Relaxed structures from a DFT study of In on Ag's site at the 1/2⟨110⟩ edge dislocation in Ag (Fm-3m)

They can include metastable forms and reference structures, such as a clean host or a free molecule. Learned potentials proposed many of the starting structures, and made any amorphous part.

The defect in the dipole's cell (Ag743In), relaxed in PBEsol with the first 500 atoms held:
744
Lattice="44.7243 0 0 0.0742 28.0606 2.4825 0 0 9.93" pbc="T T T"
Ag 2.851 1.278 0.74
Ag 17.828 1.309 0.727
Ag 5.831 1.37 0.713
Ag 8.823 1.406 0.7
Ag 11.834 1.407 0.698
Ag 14.84 1.382 0.706
Ag 26.768 0.944 0.816
Ag 29.738 0.881 0.825
Ag 32.713 0.858 0.827
Ag 35.686 0.871 0.828
Ag 38.652 0.923 0.821
Ag 41.619 1.02 0.801
Ag 23.794 1.052 0.793
Ag 44.594 1.149 0.772
Ag 20.813 1.187 0.76
Ag 2.205 8.219 0.763
Ag 18.615 8.267 0.823
Ag 4.942 8.344 0.886
Ag 15.89 8.344 0.969
Ag 7.666 8.354 1.034
Ag 10.408 8.318 1.119
Ag 13.159 8.323 1.093
Ag 7.291 3.689 1.427
Ag 10.323 3.689 1.405
Ag 13.361 3.683 1.412
Ag 16.388 3.652 1.448
Ag 22.384 3.413 1.539
Ag 1.283 3.509 1.516
Ag 19.396 3.549 1.497
Ag 4.277 3.631 1.471
Ag 36.99 10.206 1.524
Ag 39.812 10.262 1.542
Ag 28.304 3.215 1.581
Ag 31.247 3.175 1.585
Ag 34.188 3.17 1.587
Ag 37.128 3.201 1.586
Ag 25.353 3.294 1.567
Ag 40.073 3.27 1.574
Ag 43.03 3.377 1.551
Ag 42.62 10.367 1.566
Ag 0.684 10.513 1.605
Ag 39.712 17.345 1.584
Ag 3.462 10.659 1.667
Ag 6.243 10.733 1.748
Ag 17.342 10.686 1.708
Ag 42.49 17.479 1.653
Ag 0.55 17.631 1.697
Ag 3.353 17.748 1.724
Ag 6.171 17.817 1.743
Ag 14.646 17.824 1.748
Ag 9.02 10.729 1.817
Ag 11.79 10.718 1.832
Ag 14.562 10.723 1.789
Ag 8.997 17.844 1.758
Ag 11.822 17.844 1.761
Ag 8.808 5.973 2.09
Ag 11.844 5.965 2.076
Ag 14.892 5.957 2.115
Ag 17.975 5.896 2.209
Ag 5.738 5.956 2.161
Ag 41.464 5.625 2.344
Ag 23.972 5.651 2.331
Ag 44.409 5.737 2.311
Ag 21.005 5.773 2.288
Ag 2.676 5.865 2.253
Ag 29.819 5.511 2.363
Ag 32.726 5.492 2.366
Ag 35.631 5.503 2.367
Ag 38.542 5.545 2.361
Ag 26.904 5.562 2.354
Ag 38.371 12.588 2.378
Ag 41.173 12.672 2.41
Ag 43.964 12.809 2.443
Ag 7.437 27.154 2.445
Ag 10.408 27.176 2.444
Ag 13.383 27.163 2.445
Ag 2.026 12.96 2.481
Ag 4.818 13.067 2.527
Ag 40.976 19.775 2.482
Ag 40.269 26.726 2.541
Ag 43.249 26.849 2.509
Ag 1.503 26.981 2.479
Ag 19.326 27.015 2.471
Ag 4.472 27.089 2.455
Ag 16.354 27.112 2.452
Ag 7.614 13.105 2.576
Ag 10.404 13.104 2.605
Ag 13.193 13.098 2.594
Ag 15.985 13.076 2.55
Ag 43.745 19.926 2.555
Ag 1.839 20.052 2.575
Ag 4.688 20.14 2.578
Ag 7.549 20.188 2.581
Ag 10.413 20.203 2.584
Ag 13.275 20.193 2.583
Ag 34.289 26.625 2.573
Ag 37.287 26.649 2.564
Ag 1.36 1.215 3.238
Ag 4.34 1.331 3.207
Ag 19.32 1.252 3.226
Ag 7.325 1.394 3.187
Ag 10.328 1.41 3.181
Ag 13.339 1.399 3.183
Ag 16.335 1.353 3.197
Ag 34.17 7.833 3.171
Ag 37.033 7.854 3.174
Ag 39.893 7.911 3.177
Ag 42.737 8.008 3.181
Ag 0.821 8.142 3.21
Ag 39.749 14.986 3.238
Ag 28.253 0.907 3.305
Ag 31.225 0.865 3.309
Ag 34.2 0.86 3.31
Ag 37.169 0.891 3.308
Ag 25.282 0.993 3.289
Ag 40.134 0.966 3.295
Ag 22.304 1.118 3.26
Ag 43.105 1.082 3.269
Ag 19.987 8.192 3.252
Ag 3.578 8.291 3.299
Ag 42.539 15.107 3.282
Ag 0.601 15.26 3.319
Ag 17.251 8.322 3.375
Ag 6.304 8.363 3.445
Ag 3.395 15.386 3.351
Ag 6.198 15.457 3.383
Ag 9.004 15.478 3.409
Ag 11.808 15.476 3.415
Ag 14.612 15.46 3.395
Ag 0.195 22.325 3.434
Ag 3.134 22.431 3.405
Ag 6.052 22.502 3.391
Ag 8.961 22.537 3.387
Ag 11.866 22.54 3.388
Ag 14.774 22.515 3.392
Ag 14.527 8.338 3.522
Ag 41.941 22.197 3.485
Ag 9.034 8.334 3.572
Ag 11.785 8.315 3.603
Ag 38.895 22.092 3.571
Ag 5.781 3.67 3.93
Ag 8.806 3.692 3.894
Ag 11.843 3.686 3.887
Ag 14.876 3.675 3.91
Ag 23.871 3.349 4.037
Ag 41.549 3.32 4.047
Ag 44.516 3.442 4.017
Ag 20.892 3.481 4.002
Ag 2.778 3.575 3.977
Ag 17.894 3.609 3.955
Ag 38.402 10.228 4.015
Ag 41.218 10.309 4.035
Ag 26.83 3.249 4.058
Ag 29.776 3.19 4.066
Ag 32.718 3.168 4.068
Ag 35.658 3.181 4.069
Ag 38.599 3.23 4.064
Ag 44.016 10.436 4.065
Ag 2.073 10.59 4.115
Ag 41.101 17.405 4.104
Ag 4.852 10.708 4.189
Ag 15.952 10.715 4.233
Ag 43.88 17.557 4.16
Ag 1.949 17.695 4.195
Ag 4.76 17.789 4.216
Ag 7.584 17.835 4.234
Ag 10.41 17.846 4.244
Ag 13.234 17.837 4.239
Ag 43.327 24.556 4.23
Ag 1.575 24.684 4.197
Ag 4.529 24.784 4.176
Ag 7.472 24.844 4.168
Ag 16.298 24.805 4.175
Ag 10.412 24.866 4.168
Ag 13.353 24.854 4.169
Ag 7.633 10.738 4.27
Ag 10.406 10.721 4.314
Ag 13.175 10.72 4.3
Ag 37.328 24.352 4.319
Ag 40.337 24.427 4.273
Ag 16.433 5.937 4.64
Ag 7.278 5.972 4.6
Ag 10.327 5.968 4.559
Ag 13.363 5.963 4.571
Ag 19.499 5.839 4.736
Ag 4.199 5.92 4.693
Ag 28.363 5.532 4.842
Ag 31.273 5.498 4.847
Ag 34.178 5.494 4.849
Ag 37.086 5.52 4.848
Ag 25.441 5.602 4.827
Ag 40.001 5.581 4.837
Ag 22.495 5.708 4.795
Ag 42.932 5.678 4.812
Ag 1.173 5.801 4.769
Ag 39.773 12.623 4.877
Ag 42.57 12.736 4.909
Ag 0.633 12.886 4.944
Ag 39.609 19.711 4.902
Ag 2.988 27.04 4.948
Ag 5.954 27.127 4.931
Ag 14.869 27.143 4.93
Ag 17.839 27.069 4.942
Ag 8.922 27.17 4.926
Ag 11.896 27.174 4.927
Ag 3.421 13.022 4.986
Ag 6.216 13.094 5.035
Ag 42.354 19.851 5.01
Ag 38.779 26.68 5.037
Ag 41.759 26.784 5.008
Ag 44.739 26.916 4.976
Ag 20.815 26.952 4.968
Ag 9.01 13.107 5.078
Ag 11.798 13.101 5.087
Ag 14.588 13.092 5.058
Ag 0.425 19.994 5.052
Ag 3.261 20.101 5.06
Ag 6.118 20.168 5.062
Ag 8.981 20.199 5.065
Ag 11.844 20.201 5.067
Ag 14.705 20.178 5.064
Ag 35.791 26.632 5.053
Ag 44.594 1.149 5.736
Ag 20.813 1.187 5.725
Ag 2.851 1.278 5.705
Ag 17.828 1.309 5.692
Ag 5.831 1.37 5.678
Ag 8.823 1.406 5.665
Ag 11.834 1.407 5.663
Ag 14.84 1.382 5.671
Ag 35.602 7.84 5.655
Ag 38.464 7.878 5.658
Ag 41.318 7.954 5.66
Ag 44.147 8.07 5.673
Ag 2.206 8.219 5.728
Ag 41.145 15.039 5.744
Ag 26.768 0.944 5.781
Ag 29.738 0.881 5.79
Ag 32.713 0.858 5.792
Ag 35.686 0.87 5.793
Ag 38.651 0.923 5.786
Ag 41.619 1.02 5.766
Ag 23.794 1.052 5.758
Ag 18.615 8.267 5.788
Ag 43.932 15.184 5.784
Ag 1.997 15.329 5.818
Ag 4.796 15.429 5.849
Ag 4.942 8.344 5.851
Ag 15.89 8.344 5.934
Ag 7.601 15.472 5.88
Ag 10.407 15.479 5.898
Ag 13.21 15.471 5.89
Ag 43.437 22.262 5.939
Ag 1.668 22.382 5.9
Ag 4.594 22.471 5.879
Ag 7.507 22.523 5.871
Ag 10.414 22.542 5.87
Ag 13.32 22.531 5.872
Ag 16.231 22.489 5.879
Ag 7.666 8.354 5.999
Ag 40.428 22.137 6.005
Ag 10.408 8.318 6.084
Ag 13.159 8.323 6.058
Ag 4.277 3.631 6.436
Ag 7.291 3.689 6.392
Ag 10.324 3.689 6.37
Ag 13.361 3.683 6.378
Ag 16.388 3.652 6.413
Ag 28.304 3.215 6.546
Ag 25.353 3.294 6.532
Ag 40.073 3.27 6.54
Ag 22.384 3.413 6.504
Ag 43.03 3.377 6.516
Ag 1.283 3.509 6.481
Ag 19.396 3.549 6.462
Ag 36.99 10.206 6.489
Ag 39.812 10.262 6.507
Ag 42.62 10.367 6.531
Ag 39.712 17.345 6.549
Ag 31.247 3.175 6.55
Ag 34.188 3.17 6.552
Ag 37.128 3.201 6.55
Ag 0.684 10.512 6.57
Ag 3.462 10.659 6.632
Ag 42.49 17.479 6.618
Ag 8.942 24.859 6.65
Ag 6.243 10.733 6.713
Ag 17.343 10.687 6.673
Ag 0.55 17.631 6.662
Ag 3.353 17.748 6.689
Ag 6.171 17.817 6.708
Ag 8.997 17.844 6.723
Ag 11.822 17.844 6.725
Ag 14.646 17.824 6.713
Ag 41.834 24.489 6.733
Ag 0.092 24.622 6.695
Ag 3.054 24.738 6.667
Ag 6.001 24.819 6.653
Ag 14.825 24.834 6.654
Ag 17.773 24.765 6.664
Ag 11.883 24.864 6.651
Ag 9.02 10.73 6.781
Ag 11.79 10.718 6.797
Ag 14.563 10.723 6.754
Ag 38.835 24.379 6.779
Ag 11.843 5.965 7.041
Ag 5.738 5.956 7.126
Ag 8.807 5.973 7.055
Ag 14.893 5.957 7.08
Ag 2.676 5.865 7.218
Ag 17.974 5.896 7.174
Ag 29.819 5.511 7.328
Ag 32.726 5.492 7.331
Ag 35.631 5.503 7.332
Ag 38.542 5.546 7.326
Ag 26.904 5.562 7.319
Ag 41.464 5.625 7.309
Ag 23.972 5.651 7.296
Ag 44.409 5.737 7.276
Ag 21.005 5.773 7.252
Ag 38.371 12.589 7.343
Ag 41.173 12.673 7.375
Ag 43.964 12.809 7.408
Ag 2.026 12.96 7.446
Ag 40.976 19.775 7.447
Ag 1.503 26.981 7.444
Ag 19.326 27.015 7.436
Ag 4.472 27.089 7.42
Ag 16.354 27.112 7.416
Ag 7.437 27.154 7.41
Ag 10.408 27.176 7.409
Ag 13.383 27.163 7.411
Ag 4.818 13.067 7.492
Ag 7.614 13.105 7.541
Ag 15.985 13.076 7.515
Ag 43.745 19.926 7.52
Ag 1.839 20.052 7.54
Ag 4.688 20.14 7.543
Ag 7.549 20.188 7.546
Ag 10.413 20.203 7.549
Ag 13.275 20.193 7.548
Ag 34.289 26.625 7.538
Ag 37.287 26.649 7.529
Ag 40.269 26.726 7.506
Ag 43.249 26.849 7.474
Ag 10.404 13.104 7.57
Ag 13.192 13.098 7.559
Ag 10.327 1.41 8.146
Ag 13.339 1.398 8.148
Ag 34.17 7.833 8.136
Ag 37.033 7.854 8.139
Ag 39.893 7.911 8.141
Ag 42.737 8.008 8.146
Ag 22.304 1.118 8.225
Ag 43.105 1.082 8.234
Ag 1.36 1.215 8.203
Ag 4.34 1.331 8.172
Ag 19.32 1.252 8.191
Ag 7.325 1.394 8.152
Ag 16.335 1.353 8.162
Ag 0.821 8.142 8.175
Ag 19.987 8.192 8.217
Ag 39.749 14.986 8.203
Ag 42.539 15.107 8.247
Ag 28.253 0.907 8.27
Ag 31.225 0.865 8.274
Ag 34.2 0.86 8.275
Ag 37.169 0.891 8.273
Ag 25.282 0.993 8.254
Ag 40.134 0.966 8.26
Ag 3.578 8.291 8.264
Ag 17.251 8.322 8.34
Ag 0.601 15.26 8.284
Ag 3.395 15.386 8.316
Ag 6.198 15.457 8.348
Ag 6.304 8.363 8.41
Ag 9.004 15.478 8.374
Ag 11.808 15.476 8.38
Ag 14.612 15.46 8.36
Ag 41.941 22.198 8.45
Ag 0.196 22.325 8.399
Ag 3.134 22.43 8.37
Ag 6.052 22.502 8.356
Ag 8.961 22.537 8.352
Ag 11.866 22.54 8.353
Ag 14.774 22.515 8.357
Ag 9.034 8.333 8.537
Ag 14.527 8.338 8.487
Ag 38.895 22.092 8.536
Ag 11.785 8.315 8.568
Ag 2.778 3.575 8.942
Ag 17.894 3.609 8.92
Ag 5.782 3.67 8.895
Ag 8.805 3.692 8.86
Ag 11.843 3.686 8.852
Ag 14.877 3.675 8.874
Ag 26.83 3.249 9.023
Ag 29.776 3.19 9.031
Ag 32.718 3.168 9.033
Ag 35.658 3.181 9.034
Ag 38.599 3.23 9.029
Ag 23.871 3.349 9.002
Ag 41.55 3.319 9.012
Ag 44.516 3.442 8.982
Ag 20.893 3.481 8.967
Ag 38.402 10.228 8.98
Ag 41.218 10.309 9
Ag 44.016 10.436 9.03
Ag 2.073 10.59 9.08
Ag 41.101 17.405 9.068
Ag 43.88 17.557 9.124
Ag 4.529 24.783 9.141
Ag 7.472 24.844 9.133
Ag 16.298 24.805 9.14
Ag 10.413 24.866 9.133
Ag 13.353 24.854 9.134
Ag 4.852 10.708 9.154
Ag 7.633 10.737 9.235
Ag 15.952 10.715 9.198
Ag 1.949 17.695 9.159
Ag 4.761 17.789 9.18
Ag 7.584 17.835 9.198
Ag 10.41 17.847 9.208
Ag 13.234 17.837 9.203
Ag 40.337 24.427 9.238
Ag 43.327 24.556 9.195
Ag 1.575 24.684 9.162
Ag 10.405 10.721 9.279
Ag 13.175 10.721 9.265
Ag 37.328 24.352 9.284
Ag 10.328 5.968 9.524
Ag 13.363 5.963 9.535
Ag 16.434 5.937 9.606
Ag 7.278 5.973 9.566
Ag 1.173 5.801 9.734
Ag 19.5 5.839 9.701
Ag 4.199 5.92 9.658
Ag 28.363 5.532 9.807
Ag 31.273 5.498 9.812
Ag 34.178 5.494 9.814
Ag 37.086 5.52 9.813
Ag 25.441 5.602 9.792
Ag 40.001 5.581 9.802
Ag 22.495 5.708 9.76
Ag 42.932 5.678 9.777
Ag 39.773 12.623 9.842
Ag 42.57 12.736 9.874
Ag 0.633 12.886 9.909
Ag 39.609 19.711 9.866
Ag 44.739 26.916 9.94
Ag 2.988 27.04 9.912
Ag 20.815 26.952 9.932
Ag 5.954 27.127 9.895
Ag 14.869 27.143 9.894
Ag 17.839 27.069 9.906
Ag 8.921 27.17 9.89
Ag 11.896 27.174 9.892
Ag 3.421 13.022 9.951
Ag 6.216 13.094 10
Ag 9.01 13.106 10.043
Ag 14.588 13.092 10.023
Ag 42.354 19.851 9.974
Ag 0.425 19.994 10.016
Ag 3.261 20.101 10.024
Ag 6.118 20.168 10.026
Ag 8.981 20.199 10.029
Ag 11.844 20.201 10.031
Ag 14.705 20.178 10.028
Ag 35.791 26.632 10.017
Ag 38.779 26.68 10.001
Ag 41.759 26.784 9.972
Ag 11.798 13.101 10.052
Ag 35.602 7.84 10.62
Ag 38.464 7.878 10.623
Ag 41.318 7.954 10.625
Ag 44.147 8.07 10.638
Ag 41.145 15.039 10.708
Ag 43.932 15.184 10.748
Ag 1.997 15.329 10.782
Ag 4.796 15.429 10.813
Ag 7.601 15.472 10.844
Ag 4.595 22.471 10.843
Ag 7.507 22.523 10.835
Ag 10.414 22.542 10.834
Ag 13.32 22.531 10.836
Ag 16.231 22.489 10.843
Ag 10.406 15.479 10.862
Ag 13.21 15.471 10.854
Ag 43.437 22.262 10.903
Ag 1.668 22.382 10.864
Ag 40.428 22.137 10.969
Ag 3.054 24.739 11.631
Ag 6.002 24.819 11.617
Ag 14.825 24.834 11.618
Ag 17.773 24.765 11.628
Ag 8.943 24.859 11.614
Ag 11.883 24.864 11.615
Ag 38.835 24.379 11.743
Ag 41.834 24.489 11.697
Ag 0.092 24.622 11.659
Ag 21.371 8.113 0.734
Ag 28.517 10.217 1.531
Ag 31.339 10.194 1.514
Ag 34.164 10.188 1.511
Ag 25.702 10.284 1.555
Ag 22.904 10.406 1.585
Ag 20.121 10.561 1.634
Ag 25.816 17.375 1.599
Ag 23.04 17.516 1.65
Ag 20.259 17.665 1.694
Ag 17.459 17.769 1.724
Ag 32.775 19.721 2.147
Ag 30.024 19.707 2.197
Ag 35.522 19.691 2.206
Ag 32.76 12.557 2.336
Ag 35.566 12.558 2.348
Ag 27.291 19.709 2.327
Ag 38.248 19.675 2.345
Ag 27.154 12.602 2.394
Ag 29.956 12.567 2.356
Ag 24.357 12.703 2.424
Ag 21.567 12.852 2.454
Ag 18.778 12.995 2.497
Ag 24.555 19.81 2.467
Ag 25.291 26.756 2.536
Ag 22.306 26.885 2.502
Ag 21.789 19.962 2.55
Ag 18.977 20.081 2.574
Ag 16.132 20.156 2.58
Ag 31.28 26.633 2.572
Ag 28.279 26.669 2.56
Ag 34.163 14.929 3.149
Ag 31.308 7.837 3.17
Ag 25.595 7.932 3.18
Ag 28.447 7.866 3.175
Ag 22.768 8.042 3.196
Ag 28.583 14.947 3.2
Ag 31.376 14.936 3.154
Ag 36.955 14.932 3.186
Ag 25.785 15.011 3.25
Ag 22.993 15.143 3.285
Ag 20.207 15.296 3.319
Ag 17.413 15.406 3.357
Ag 20.631 22.36 3.434
Ag 17.692 22.456 3.405
Ag 23.614 22.232 3.488
Ag 26.669 22.123 3.572
Ag 29.747 22.078 3.649
Ag 32.782 22.069 3.676
Ag 35.82 22.06 3.653
Ag 32.776 17.317 3.92
Ag 35.545 17.3 3.949
Ag 27.108 10.245 4.026
Ag 29.928 10.202 4.003
Ag 32.752 10.188 3.992
Ag 35.578 10.193 3.998
Ag 27.22 17.333 4.022
Ag 30.006 17.314 3.951
Ag 38.323 17.309 4.024
Ag 24.3 10.339 4.051
Ag 21.51 10.481 4.088
Ag 24.431 17.436 4.099
Ag 18.732 10.633 4.15
Ag 21.653 17.592 4.156
Ag 18.862 17.723 4.193
Ag 16.053 17.801 4.219
Ag 22.227 24.59 4.226
Ag 19.252 24.716 4.193
Ag 34.302 24.343 4.347
Ag 28.237 24.375 4.314
Ag 31.266 24.353 4.345
Ag 25.222 24.456 4.27
Ag 31.395 19.719 4.64
Ag 34.149 19.71 4.646
Ag 28.654 19.698 4.733
Ag 31.361 12.559 4.823
Ag 34.165 12.553 4.821
Ag 36.969 12.567 4.844
Ag 36.886 19.673 4.752
Ag 25.753 12.647 4.891
Ag 28.557 12.581 4.856
Ag 22.958 12.772 4.919
Ag 25.926 19.739 4.877
Ag 20.172 12.927 4.957
Ag 17.381 13.044 5.005
Ag 23.183 19.881 4.999
Ag 20.391 20.026 5.048
Ag 29.777 26.645 5.05
Ag 26.784 26.704 5.031
Ag 23.799 26.815 5.002
Ag 17.558 20.123 5.059
Ag 32.785 26.626 5.056
Ag 32.773 14.93 5.627
Ag 35.56 14.926 5.646
Ag 29.877 7.847 5.654
Ag 32.739 7.831 5.652
Ag 27.019 7.892 5.66
Ag 24.177 7.98 5.667
Ag 21.37 8.111 5.698
Ag 29.984 14.936 5.652
Ag 38.353 14.95 5.694
Ag 27.185 14.966 5.702
Ag 24.385 15.067 5.747
Ag 21.598 15.219 5.784
Ag 18.81 15.358 5.82
Ag 16.012 15.439 5.859
Ag 22.119 22.295 5.939
Ag 19.159 22.412 5.899
Ag 25.14 22.166 6.008
Ag 28.22 22.099 6.095
Ag 37.355 22.066 6.1
Ag 31.271 22.076 6.151
Ag 34.298 22.063 6.154
Ag 28.622 17.319 6.446
Ag 31.394 17.315 6.409
Ag 34.161 17.309 6.409
Ag 28.518 10.216 6.496
Ag 31.341 10.191 6.477
Ag 34.165 10.187 6.476
Ag 25.702 10.283 6.519
Ag 22.902 10.402 6.549
Ag 36.933 17.296 6.466
Ag 25.821 17.374 6.527
Ag 20.12 10.56 6.599
Ag 23.041 17.509 6.611
Ag 20.259 17.662 6.657
Ag 17.459 17.768 6.689
Ag 23.725 24.518 6.728
Ag 20.738 24.655 6.69
Ag 32.785 24.349 6.833
Ag 35.818 24.342 6.818
Ag 26.728 24.408 6.775
Ag 29.752 24.362 6.816
Ag 32.773 19.719 7.112
Ag 30.025 19.714 7.156
Ag 35.521 19.69 7.171
Ag 29.961 12.56 7.318
Ag 32.764 12.555 7.301
Ag 35.567 12.557 7.313
Ag 27.289 19.732 7.276
Ag 38.247 19.675 7.31
Ag 27.154 12.599 7.355
Ag 24.352 12.697 7.386
Ag 21.564 12.849 7.42
Ag 24.555 19.806 7.43
Ag 18.778 12.994 7.462
Ag 21.793 19.957 7.513
Ag 18.978 20.08 7.538
Ag 16.133 20.156 7.544
Ag 31.28 26.634 7.537
Ag 28.279 26.67 7.525
Ag 25.291 26.756 7.499
Ag 22.307 26.883 7.466
Ag 31.308 7.836 8.135
Ag 25.595 7.929 8.145
Ag 28.448 7.864 8.139
Ag 31.381 14.932 8.116
Ag 34.166 14.928 8.115
Ag 22.768 8.041 8.16
Ag 28.593 14.925 8.154
Ag 36.955 14.932 8.151
Ag 25.776 14.989 8.206
Ag 22.99 15.14 8.249
Ag 20.205 15.295 8.285
Ag 17.412 15.406 8.322
Ag 20.635 22.357 8.398
Ag 17.693 22.456 8.369
Ag 26.674 22.134 8.538
Ag 23.621 22.23 8.452
Ag 29.747 22.084 8.613
Ag 32.784 22.069 8.641
Ag 35.822 22.06 8.617
Ag 30.019 17.315 8.913
Ag 32.78 17.316 8.885
Ag 35.547 17.3 8.914
Ag 27.108 10.239 8.99
Ag 29.928 10.199 8.968
Ag 32.752 10.188 8.957
Ag 35.578 10.194 8.964
Ag 24.3 10.335 9.016
In 27.22 17.334 8.988
Ag 38.323 17.309 8.99
Ag 21.51 10.481 9.054
Ag 18.732 10.634 9.116
Ag 24.417 17.437 9.068
Ag 21.648 17.592 9.121
Ag 18.86 17.723 9.157
Ag 16.053 17.801 9.184
Ag 25.222 24.462 9.235
Ag 22.229 24.589 9.189
Ag 19.254 24.715 9.157
Ag 34.303 24.343 9.312
Ag 28.239 24.381 9.282
Ag 31.268 24.354 9.311
Ag 31.4 19.719 9.606
Ag 34.152 19.711 9.61
Ag 28.661 19.721 9.702
Ag 36.887 19.673 9.718
Ag 28.556 12.574 9.819
Ag 31.359 12.559 9.789
Ag 34.162 12.556 9.786
Ag 36.968 12.567 9.809
Ag 25.753 12.639 9.854
Ag 22.96 12.772 9.885
Ag 20.174 12.929 9.922
Ag 25.916 19.768 9.855
Ag 17.382 13.044 9.97
Ag 23.175 19.885 9.967
Ag 20.388 20.026 10.012
Ag 17.557 20.124 10.024
Ag 29.779 26.647 10.015
Ag 32.786 26.627 10.021
Ag 26.784 26.707 9.997
Ag 23.798 26.818 9.967
Ag 29.877 7.847 10.62
Ag 32.739 7.833 10.618
Ag 27.019 7.891 10.625
Ag 24.177 7.98 10.633
Ag 29.983 14.933 10.621
Ag 32.769 14.933 10.593
Ag 35.558 14.927 10.612
Ag 27.183 14.948 10.684
Ag 38.352 14.95 10.659
Ag 24.385 15.066 10.718
Ag 21.601 15.223 10.75
Ag 16.012 15.439 10.824
Ag 18.811 15.359 10.785
Ag 22.116 22.298 10.904
Ag 19.159 22.413 10.864
Ag 25.13 22.181 10.976
Ag 28.208 22.099 11.066
Ag 31.265 22.072 11.116
Ag 34.298 22.064 11.118
Ag 37.355 22.066 11.065
Ag 28.618 17.313 11.449
Ag 31.393 17.318 11.377
Ag 34.16 17.31 11.375
Ag 36.933 17.296 11.43
Ag 26.727 24.41 11.742
Ag 23.72 24.525 11.696
Ag 20.737 24.657 11.654
Ag 32.784 24.347 11.797
Ag 35.817 24.342 11.784
Ag 29.752 24.36 11.781
